Relaxed structures from a DFT study of Si on Hf's site next to a vacancy of Hf in HfSiO4 (I41/amd)

They can include metastable forms, forms that only their symmetry keeps from distorting, and reference structures, such as a clean host or a free molecule. Many lattices were held, and may come from another functional. Learned potentials proposed many of the starting structures, and made any amorphous part.

A supercell with the defect (14 Hf, 64 O and 17 Si atoms, charge -4), relaxed in r2SCAN:
95
Lattice="-6.5812 -6.5812 -5.9708 -6.5812 6.5812 5.9708 -6.5812 6.5812 -5.9708" pbc="T T T"
O -13.184 0.332 -10.572
Si -13.175 1.623 -9.683
O -14.387 1.672 -8.581
O -11.944 1.726 -8.619
Hf -9.852 1.681 -8.212
O -9.909 -2.869 -7.852
O -9.804 -0.431 -7.754
O -9.828 3.728 -7.771
O -16.526 3.707 -7.739
O -13.191 3.736 -7.11
Si -9.885 -1.687 -6.751
Hf -13.164 1.669 -6.696
Si -16.483 4.947 -6.706
Si -9.862 4.954 -6.721
O -11.092 1.639 -6.288
O -8.686 1.672 -6.34
Si -7.554 -3.289 -5.972
O -8.587 -1.994 -5.752
O -11.092 4.946 -5.656
O -15.253 4.958 -5.655
O -11.024 -1.634 -5.624
O -8.686 4.912 -5.603
O -17.666 4.953 -5.612
Hf -6.598 5.029 -5.296
Si -9.862 1.631 -5.222
Hf -13.164 4.917 -5.247
O -13.184 0.427 -4.833
O -6.643 0.557 -4.834
O -13.189 2.849 -4.833
O -6.588 2.984 -4.753
O -13.11 6.99 -4.796
O -6.703 -3.635 -4.669
O -9.78 0.365 -4.224
O -9.829 2.857 -4.173
O -9.805 7.016 -4.189
O -16.47 7.015 -4.127
Hf -16.468 4.947 -3.756
Hf -9.86 -1.624 -3.652
Si -13.183 1.633 -3.707
Si -6.627 1.711 -3.74
Hf -9.852 4.904 -3.731
Si -13.143 8.217 -3.732
O -14.387 4.913 -3.363
O -11.945 4.859 -3.325
O -7.817 4.925 -3.254
O -5.323 4.948 -3.269
O -7.936 -1.651 -3.134
O -5.25 -1.621 -3.085
O -11.831 1.624 -2.887
O -14.517 1.656 -2.838
O -5.387 1.666 -2.655
O -14.397 8.242 -2.718
O -11.904 8.218 -2.703
O -7.814 1.694 -2.607
Si -6.602 -1.629 -2.266
Hf -3.279 1.627 -2.321
Si -13.176 4.962 -2.261
Hf -9.982 1.664 -2.169
Si -6.563 4.949 -2.24
Hf -9.887 8.218 -2.217
O -9.936 -0.43 -1.811
O -9.848 3.74 -1.849
O -9.89 6.151 -1.845
O -3.198 -0.361 -1.747
O -13.184 6.253 -1.372
O -13.286 3.64 -1.304
O -6.529 6.177 -1.176
O -13.168 10.182 -1.219
O -6.603 -0.423 -1.14
O -6.515 3.741 -1.148
Hf -6.575 1.641 -0.763
Si -9.861 4.936 -0.743
Hf -13.178 8.138 -0.676
O -10.999 1.685 -0.361
O -11.084 8.213 -0.361
O -4.443 1.637 -0.348
O -8.671 8.207 -0.317
O -8.567 1.631 -0.244
O -2.006 1.998 -0.22
O -8.568 4.954 0.242
O -10.999 4.898 0.36
Si -9.86 1.648 0.741
Si -9.902 8.218 0.734
Si -3.303 1.69 0.779
Hf -6.576 4.944 0.762
O -6.514 2.844 1.147
O -9.848 2.845 1.848
O -9.936 7.014 1.81
O -9.945 9.459 1.766
O -3.329 2.873 1.88
Hf -9.982 4.92 2.167
O -7.815 4.89 2.606
O -5.387 4.92 2.654
Si -6.627 4.874 3.739
O -6.644 6.028 4.833

A supercell with the defect (14 Hf, 64 O and 17 Si atoms, charge -4), relaxed in HSE06:
95
Lattice="-6.5812 -6.5812 -5.9708 -6.5812 6.5812 5.9708 -6.5812 6.5812 -5.9708" pbc="T T T"
O -13.186 0.326 -10.565
Si -13.18 1.617 -9.679
O -14.387 1.669 -8.575
O -11.948 1.723 -8.617
Hf -9.851 1.681 -8.212
O -9.906 -2.869 -7.856
O -9.808 -0.436 -7.756
O -9.829 3.729 -7.769
O -16.526 3.711 -7.74
O -13.188 3.738 -7.105
Si -9.888 -1.69 -6.754
Hf -13.163 1.667 -6.695
Si -16.483 4.948 -6.705
Si -9.863 4.956 -6.721
O -11.089 1.639 -6.291
O -8.689 1.669 -6.342
Si -7.561 -3.289 -5.971
O -8.594 -1.998 -5.752
O -11.089 4.946 -5.652
O -15.255 4.958 -5.653
O -11.023 -1.636 -5.624
O -8.689 4.917 -5.601
O -17.663 4.953 -5.609
Hf -6.598 5.031 -5.298
Si -9.863 1.63 -5.222
Hf -13.163 4.918 -5.248
O -13.181 0.429 -4.836
O -6.64 0.572 -4.837
O -13.188 2.847 -4.837
O -6.588 2.991 -4.751
O -13.111 6.992 -4.798
O -6.713 -3.648 -4.672
O -9.783 0.366 -4.224
O -9.829 2.856 -4.174
O -9.808 7.021 -4.187
O -16.468 7.017 -4.126
Hf -16.471 4.948 -3.756
Si -13.182 1.634 -3.711
Si -6.625 1.72 -3.737
Hf -9.851 4.904 -3.731
Si -13.145 8.216 -3.733
Hf -9.857 -1.621 -3.646
O -14.386 4.916 -3.368
O -11.948 4.861 -3.325
O -7.817 4.925 -3.252
O -5.323 4.947 -3.267
O -7.936 -1.651 -3.127
O -5.25 -1.624 -3.082
O -11.831 1.627 -2.89
O -14.517 1.654 -2.845
O -5.387 1.669 -2.654
O -14.398 8.241 -2.72
O -11.904 8.219 -2.706
O -7.81 1.695 -2.605
Si -6.601 -1.631 -2.261
Hf -3.276 1.625 -2.326
Si -13.18 4.967 -2.264
Hf -9.988 1.666 -2.169
Si -6.563 4.95 -2.239
Hf -9.89 8.218 -2.216
O -9.85 3.742 -1.852
O -9.937 -0.431 -1.812
O -9.887 6.149 -1.847
O -3.202 -0.362 -1.749
O -13.186 6.259 -1.378
O -13.294 3.651 -1.299
O -6.529 6.174 -1.174
O -13.171 10.175 -1.221
O -6.6 -0.426 -1.136
O -6.516 3.743 -1.147
Hf -6.576 1.641 -0.764
Si -9.851 4.937 -0.744
Hf -13.18 8.135 -0.675
O -10.983 1.682 -0.364
O -11.082 8.213 -0.363
O -4.442 1.639 -0.348
O -8.674 8.208 -0.319
O -8.562 1.632 -0.242
O -2.013 2.001 -0.219
O -8.561 4.953 0.24
O -10.983 4.903 0.362
Si -9.851 1.648 0.743
Si -9.902 8.218 0.733
Si -3.307 1.694 0.782
Hf -6.575 4.943 0.762
O -6.517 2.842 1.145
O -9.936 7.016 1.811
O -9.945 9.455 1.767
O -9.85 2.842 1.85
O -3.325 2.873 1.884
Hf -9.988 4.918 2.167
O -7.811 4.89 2.603
O -5.387 4.915 2.652
Si -6.626 4.864 3.736
O -6.641 6.012 4.835

A supercell with the defect (14 Hf, 64 O and 17 Si atoms, charge -4), relaxed in PBEsol:
95
Lattice="-6.5812 -6.5812 -5.9708 -6.5812 6.5812 5.9708 -6.5812 6.5812 -5.9708" pbc="T T T"
O -13.186 0.324 -10.574
Si -13.176 1.619 -9.68
O -14.391 1.671 -8.57
O -11.943 1.724 -8.606
Hf -9.855 1.68 -8.212
O -9.906 -2.871 -7.857
O -9.808 -0.427 -7.766
O -9.822 3.725 -7.781
O -16.529 3.704 -7.748
O -13.19 3.732 -7.102
Si -9.888 -1.683 -6.751
Hf -13.164 1.668 -6.695
Si -16.483 4.947 -6.707
Si -9.862 4.954 -6.723
O -11.094 1.638 -6.295
O -8.684 1.674 -6.349
Si -7.556 -3.289 -5.971
O -8.586 -1.984 -5.74
O -11.03 -1.629 -5.615
O -11.094 4.946 -5.648
O -8.684 4.911 -5.595
O -17.668 4.951 -5.603
O -15.25 4.959 -5.646
Hf -6.598 5.02 -5.293
Si -9.861 1.631 -5.22
Hf -13.164 4.917 -5.247
O -13.185 0.427 -4.843
O -6.642 0.539 -4.849
O -13.19 2.853 -4.841
O -6.585 2.976 -4.768
O -13.114 6.991 -4.804
O -6.694 -3.626 -4.662
O -9.772 0.362 -4.215
O -9.822 2.86 -4.162
O -9.808 7.012 -4.177
O -16.475 7.014 -4.121
Hf -16.467 4.949 -3.756
Hf -9.861 -1.625 -3.652
Si -13.181 1.634 -3.708
Si -6.625 1.698 -3.745
Hf -9.855 4.905 -3.73
Si -13.147 8.221 -3.731
O -14.391 4.913 -3.372
O -11.943 4.86 -3.336
O -7.82 4.917 -3.267
O -5.322 4.94 -3.28
O -7.939 -1.652 -3.138
O -5.237 -1.618 -3.08
O -11.818 1.622 -2.892
O -14.52 1.656 -2.834
O -14.401 8.25 -2.706
O -11.903 8.227 -2.693
O -7.814 1.687 -2.601
O -5.384 1.66 -2.649
Si -6.6 -1.631 -2.264
Hf -3.28 1.629 -2.32
Si -13.176 4.965 -2.263
Hf -9.971 1.664 -2.173
Si -6.565 4.945 -2.242
Hf -9.886 8.217 -2.216
O -9.85 3.738 -1.855
O -9.893 6.152 -1.851
O -9.937 -0.426 -1.82
O -3.191 -0.359 -1.758
O -13.186 6.261 -1.369
O -13.276 3.63 -1.309
O -6.533 6.175 -1.168
O -13.167 10.19 -1.204
O -6.604 -0.423 -1.128
O -6.517 3.736 -1.14
Hf -6.576 1.639 -0.762
Si -9.869 4.936 -0.737
Hf -13.179 8.146 -0.68
O -4.449 1.634 -0.358
O -11.013 1.684 -0.376
O -11.087 8.214 -0.37
O -8.571 1.631 -0.258
O -8.669 8.207 -0.326
O -2.004 1.986 -0.232
O -8.571 4.953 0.257
O -11.012 4.901 0.374
Si -9.869 1.649 0.735
Si -9.902 8.218 0.735
Si -3.307 1.687 0.779
Hf -6.576 4.946 0.761
O -6.517 2.849 1.137
O -9.937 7.011 1.819
O -9.948 9.462 1.776
O -9.851 2.846 1.854
O -3.325 2.875 1.885
Hf -9.971 4.921 2.171
O -7.814 4.897 2.599
O -5.384 4.924 2.648
Si -6.626 4.887 3.744
O -6.643 6.046 4.847

A supercell with the defect (14 Hf, 64 O and 17 Si atoms, charge -4), relaxed in RPBE:
95
Lattice="-6.5812 -6.5812 -5.9708 -6.5812 6.5812 5.9708 -6.5812 6.5812 -5.9708" pbc="T T T"
O -13.184 0.342 -10.595
Si -13.168 1.631 -9.694
O -14.39 1.679 -8.593
O -11.938 1.722 -8.619
Hf -9.855 1.679 -8.213
O -9.908 -2.875 -7.844
O -9.797 -0.423 -7.751
O -9.833 3.723 -7.778
O -16.525 3.7 -7.739
O -13.19 3.731 -7.116
Si -9.87 -1.684 -6.745
Hf -13.164 1.669 -6.699
Si -16.481 4.946 -6.705
Si -9.863 4.952 -6.725
O -11.099 1.636 -6.284
O -8.682 1.686 -6.338
O -8.55 -4.605 -6.185
Si -7.526 -3.289 -5.971
O -8.551 -1.973 -5.756
O -11.099 4.949 -5.659
O -15.246 4.958 -5.651
O -11.023 -1.632 -5.621
O -8.682 4.9 -5.606
O -17.671 4.952 -5.613
Hf -6.598 5.029 -5.303
Si -9.863 1.633 -5.218
Hf -13.164 4.915 -5.243
O -13.194 0.422 -4.833
O -6.648 0.509 -4.834
O -13.191 2.853 -4.826
O -6.584 2.967 -4.762
O -13.115 6.987 -4.796
O -6.655 -3.6 -4.66
O -9.765 0.36 -4.226
O -9.833 2.862 -4.166
O -9.797 7.008 -4.192
O -16.48 7.009 -4.13
Hf -16.464 4.949 -3.751
Hf -9.862 -1.622 -3.653
Si -13.186 1.629 -3.701
Si -6.63 1.684 -3.747
Hf -9.855 4.906 -3.73
Si -13.146 8.219 -3.73
O -14.39 4.906 -3.349
O -11.938 4.862 -3.324
O -7.821 4.922 -3.26
O -5.32 4.946 -3.273
O -7.934 -1.649 -3.152
O -5.247 -1.6 -3.088
O -11.828 1.603 -2.884
O -14.515 1.652 -2.819
O -5.385 1.652 -2.658
O -14.402 8.244 -2.712
O -11.901 8.22 -2.7
O -7.823 1.687 -2.609
Si -6.604 -1.626 -2.271
Hf -3.28 1.625 -2.319
Hf -9.982 1.665 -2.163
Si -6.565 4.947 -2.242
Si -13.168 4.953 -2.249
Hf -9.883 8.217 -2.221
O -9.934 -0.424 -1.809
O -9.859 3.736 -1.842
O -9.898 6.156 -1.842
O -3.184 -0.356 -1.746
O -13.237 3.603 -1.311
O -13.183 6.242 -1.348
O -6.534 6.179 -1.176
O -13.166 10.199 -1.21
O -6.614 -0.419 -1.139
O -6.519 3.734 -1.149
Hf -6.581 1.639 -0.764
Si -9.889 4.938 -0.733
Hf -13.179 8.137 -0.669
O -4.441 1.636 -0.351
O -11.049 1.679 -0.361
O -11.09 8.215 -0.36
O -8.586 1.632 -0.253
O -8.664 8.208 -0.321
O -8.586 4.953 0.251
O -11.05 4.906 0.359
Si -9.889 1.646 0.731
Si -9.899 8.22 0.733
Si -3.289 1.688 0.773
Hf -6.581 4.945 0.762
O -6.519 2.851 1.147
O -9.859 2.848 1.84
O -9.933 7.009 1.807
O -9.943 9.466 1.767
O -3.328 2.879 1.872
Hf -9.983 4.92 2.162
O -7.823 4.897 2.607
O -5.385 4.932 2.657
Si -6.631 4.9 3.746
O -6.65 6.075 4.832
